Calculated properties

[r2SCAN] hafnium manganese aluminum germanide (Hf3MnAl3Ge2) in P-62m: average net Bader charge per Hf atom = 1.36 e, average net Bader charge per Mn atom = -3.40 e, average net Bader charge per Al atom = 1.34 e, average net Bader charge per Ge atom = -2.34 e
[r2SCAN] As4SSc5 in I4/m: average net Bader charge per Sc atom = 1.68 e, average net Bader charge per As atom = -1.73 e, average net Bader charge per S atom = -1.49 e
[r2SCAN+rVV10] N2Sr4Te in Cmcm: average net Bader charge per Sr atom = 1.37 e, average net Bader charge per N atom = -2.00 e, average net Bader charge per Te atom = -1.49 e
[r2SCAN] Cr4Mn intermetallic in C2/m: average net Bader charge per Cr atom = 0.02 e, average net Bader charge per Mn atom = -0.10 e
[r2SCAN] Na6SnO5 in I4mm: average net Bader charge per Na atom = 0.84 e, average net Bader charge per Sn atom = 2.36 e, average net Bader charge per O atom = -1.48 e
[r2SCAN] MnPtCuZn intermetallic in F-43m: average net Bader charge per Mn atom = 0.89 e, average net Bader charge per Pt atom = -1.26 e, average net Bader charge per Cu atom = -0.04 e, average net Bader charge per Zn atom = 0.42 e
[r2SCAN+U] barium manganese thorium oxide (Ba4Mn3ThO12) in R-3m: average net Bader charge per Ba atom = 1.61 e, average net Bader charge per Mn atom = 1.96 e, average net Bader charge per Th atom = 2.68 e, average net Bader charge per O atom = -1.25 e
[r2SCAN] NaO4STl in P31c: average net Bader charge per Na atom = 0.90 e, average net Bader charge per Tl atom = 0.84 e, average net Bader charge per S atom = 4.06 e, average net Bader charge per O atom = -1.45 e
[r2SCAN] Y3Ni4Zn2 intermetallic in C2/m: average net Bader charge per Y atom = 1.56 e, average net Bader charge per Ni atom = -0.98 e, average net Bader charge per Zn atom = -0.37 e
[r2SCAN] lithium silver rhodium fluoride (LiAgRhF5) in C2/c: average net Bader charge per Li atom = 0.91 e, average net Bader charge per Ag atom = 0.82 e, average net Bader charge per Rh atom = 1.68 e, average net Bader charge per F atom = -0.68 e
[r2SCAN+rVV10] cesium rubidium thallium bromide (Cs2Rb3TlBr6) in C2/m: average net Bader charge per Cs atom = 0.83 e, average net Bader charge per Rb atom = 0.84 e, average net Bader charge per Tl atom = 0.69 e, average net Bader charge per Br atom = -0.81 e
[r2SCAN] copper gold silicide (CuAuSi) in F-43m: average net Bader charge per Cu atom = 0.19 e, average net Bader charge per Au atom = -0.85 e, average net Bader charge per Si atom = 0.66 e
[r2SCAN] CaMgPt2Ga4 intermetallic in Amm2: average net Bader charge per Ca atom = 1.37 e, average net Bader charge per Mg atom = 1.60 e, average net Bader charge per Pt atom = -1.73 e, average net Bader charge per Ga atom = 0.12 e
[r2SCAN] Ti4VAu3 intermetallic in P4/mmm: average net Bader charge per Ti atom = 1.17 e, average net Bader charge per V atom = -0.51 e, average net Bader charge per Au atom = -1.39 e
[r2SCAN] PdAu5Bi4 intermetallic in I4: average net Bader charge per Pd atom = -0.22 e, average net Bader charge per Au atom = -0.45 e, average net Bader charge per Bi atom = 0.61 e
[r2SCAN] strontium iron germanide (SrFe4Ge6) in I-42m: average net Bader charge per Sr atom = 1.31 e, average net Bader charge per Fe atom = 0.01 e, average net Bader charge per Ge atom = -0.23 e
[r2SCAN] AsTe3V3 in P63/m: average net Bader charge per V atom = 1.13 e, average net Bader charge per As atom = -1.19 e, average net Bader charge per Te atom = -0.74 e
[r2SCAN+U] Cr2Mn3O12Si3 garnet: average net Bader charge per Mn atom = 1.59 e, average net Bader charge per Cr atom = 1.94 e, average net Bader charge per Si atom = 3.30 e, average net Bader charge per O atom = -1.55 e
[r2SCAN] Sc3Zr4Ti in Pmm2: average net Bader charge per Sc atom = 0.91 e, average net Bader charge per Zr atom = -0.46 e, average net Bader charge per Ti atom = -0.90 e
[r2SCAN] rubidium molybdenum oxide (Rb2MoO4) in Pnma: average net Bader charge per Rb atom = 0.88 e, average net Bader charge per Mo atom = 2.64 e, average net Bader charge per O atom = -1.10 e
[r2SCAN] VZn6 intermetallic in Fm-3m: average net Bader charge per V atom = 0.82 e, average net Bader charge per Zn atom = -0.14 e
[r2SCAN+rVV10] TiBi in P4/nmm: average net Bader charge per Ti atom = 0.79 e, average net Bader charge per Bi atom = -0.79 e
[r2SCAN+U+rVV10] sodium calcium manganese bromide (NaCaMnBr6) in P312: average net Bader charge per Na atom = 0.88 e, average net Bader charge per Ca atom = 1.55 e, average net Bader charge per Mn atom = 1.43 e, average net Bader charge per Br atom = -0.64 e
[r2SCAN] Ag14AuBi intermetallic in Amm2: average net Bader charge per Ag atom = 0.01 e, average net Bader charge per Au atom = -0.45 e, average net Bader charge per Bi atom = 0.32 e
[r2SCAN+rVV10] RbGeBr3 in R3m: average net Bader charge per Rb atom = 0.89 e, average net Bader charge per Ge atom = 0.98 e, average net Bader charge per Br atom = -0.62 e
[r2SCAN] LaGa2Al4 in Cmmm: average net Bader charge per La atom = 1.37 e, average net Bader charge per Ga atom = -1.58 e, average net Bader charge per Al atom = 0.45 e
[r2SCAN] yttrium magnesium rhodium oxide (Y2MgRhO6) in R3: average net Bader charge per Y atom = 2.24 e, average net Bader charge per Mg atom = 1.75 e, average net Bader charge per Rh atom = 1.60 e, average net Bader charge per O atom = -1.30 e
[r2SCAN+rVV10] C15H18Cl2O3 in P-1: average net Bader charge per C atom = 0.18 e, average net Bader charge per H atom = 0.08 e, average net Bader charge per O atom = -1.19 e, average net Bader charge per Cl atom = -0.25 e
[r2SCAN] NiAs-type FeSb in P63/mmc: average net Bader charge per Fe atom = 0.19 e, average net Bader charge per Sb atom = -0.19 e
[r2SCAN+rVV10] SSe2 in P1: average net Bader charge per Se atom = 0.13 e, average net Bader charge per S atom = -0.26 e
[r2SCAN+rVV10] C14H15NO in P-1: average net Bader charge per C atom = 0.11 e, average net Bader charge per H atom = 0.04 e, average net Bader charge per O atom = -1.14 e, average net Bader charge per N atom = -1.05 e
[r2SCAN] Al in P4132: average net Bader charge per Al atom = 0.00 e